Computed values

| formula | symmetry | case | method | result |
|---|---|---|---|---|
| tetragonal LuMgFe4Si4 | P4/mmm, No. 123 | double counting: fixed, bands: pbesol, kelvin: 600 | PBEsol+DMFT at 600 K with a fixed double counting | magnetic-ion PDOS normalized to the total DOS at the poorer DMFT gap edge (0 when the gap is absent or determined by a wide band) 0.00 % |
| hexagonal YPd4Ga3 | P63/mmc, No. 194 | - | r2SCAN | heat of formation -0.77 eV atom⁻¹ |
| KMn2F7 | Cmce | - | r2SCAN+U | bulk elastic modulus 45 GPa |
| tetragonal Sc2Sn | I4/mmm, No. 139 | - | r2SCAN | bulk elastic modulus 70 GPa |
| tetragonal Pt3AgO | P4/nmm, No. 129 | - | r2SCAN | heat of formation 0.08 eV atom⁻¹ |
| orthorhombic BiGa2O5 | Pnma, No. 62 | - | r2SCAN+rVV10 | heat of formation -1.71 eV atom⁻¹ |
| hexagonal SrSn2 | P63/mmc, No. 194 | - | r2SCAN+rVV10 | heat of formation -0.54 eV atom⁻¹ |
| monoclinic BaNb2Co2As4 | P21/m, No. 11 | - | r2SCAN | heat of formation -0.67 eV atom⁻¹ |